First-principles data

GGA-PBEsol gives random substitution of silicon by vanadium in V3Si [Pm-3n] (c = 6.2/100 per lattice site, or 25% relative to Si sites only) a typical distance from Si to the nearest Si of 4.00 Å, a typical distance from Si to the nearest V of 2.59 Å and a typical distance from V to the nearest V of 2.32 Å.